DFT results

r2SCAN+D3(BJ)-ATM predicts that Ge₂SiC [Pmm2] has a density of states N(E) averaged over approximately E_F ± 0.2 eV of 0.202 states/eV per atom and a ⟨v_F⟩ of 9.597 10⁵ m/s.
vdW-DF3-opt2 gives CuInBi [P6₃mc] a formation energy from the elements of 0.1 eV/atom.
rev-vdW-DF2 predicts that SrCaZnAs₂ [Cmc2₁] (+1.6% biaxial strain parallel to (100), zero out-of-plane strain) has a calculated direct gap E_g,dir of 0.538 eV.
HISS gives B2 PdCu [Pm3̄m] (-1.5% biaxial strain parallel to (111), zero out-of-plane strain) a lowest optical-branch frequency at the BZ center (negative for an imaginary mode) of 213.8 cm-1.
PET-OMat-S (machine-learned potential) gives TaNiAl2 [P4/mmm] a V/N of 14 Å^3/atom.
hybrid DFT (HSE06) predicts that ZnSi [R3̄m] (at the lattice parameters of ZnAl) has a density of states N(E) averaged over approximately E_F ± 0.2 eV of 0.315 states/eV per atom.
TASK predicts that ScI₃ [R3̄] (+3% biaxial strain parallel to (0001)) has a calculated direct gap E_g,dir of 3.009 eV.
DFT (r2SCAN) gives MgPb2SnS4 [P2/m] (+2.4% uniaxial strain along [100], other dimensions held) a lowest optical-branch frequency at the BZ center (negative for an imaginary mode) of -29.81 cm-1.
rVV10 gives CaAgSCl [R3̄m] a bulk modulus B of 36 GPa.
DFT (r2SCAN) gives TlGeGaF6 [P3] an elastic stiffness coefficient c33 of 14.07 GPa, an elastic stiffness coefficient c44 of 10.54 GPa, a Voigt-Reuss-Hill Poisson ratio ν_VRH of 0.271, a v_L (polycrystal) of 2.675 km s⁻¹, a transverse wave speed c_T in a polycrystalline solid of 1.498 km s⁻¹ and a Debye temperature from elastic constants of 194.1 K.
WC gives AlSc₂Zr [P4/mmm] a V/N of 21 Å^3/atom.
r2SCAN+D3(BJ) predicts that δ-GaSe [P6₃mc] (uniaxial [112̄0] strain of -1%) has a strain energy of 0.748 meV per atom and a stress along the uniaxial loading direction (positive for tension) of -0.987 GPa.
MACE-MPA-0 (machine-learned potential) gives Hf₂TiMnAl₃ [P6mm] (uniaxial [112̄0] strain of -2%) a lowest optical-branch frequency at the BZ center (negative for an imaginary mode) of 92.95 cm-1.
optPBE-vdW gives CaMg₂Al₂Se₆ [P1] (remark: doubtful: the cell and its end members may not have kept one structure) an excess enthalpy over a mechanical mixture of R3 Mg₃Al₂Se₆ and R3 Ca₃Al₂Se₆ of 21.69 meV per atom.
Stillinger-Weber (force field) gives 15R-ZnS [R3m] (-4.5% uniaxial strain along [1-100]) a strain energy of 10.15 meV per atom and a stress along the uniaxial loading direction (positive for tension) of -4.026 GPa.
DFT-LDA gives AgNi₂InSb [P3m1] (at the lattice parameters of CoNi₂InSb) a calculated band gap of 0.0 eV.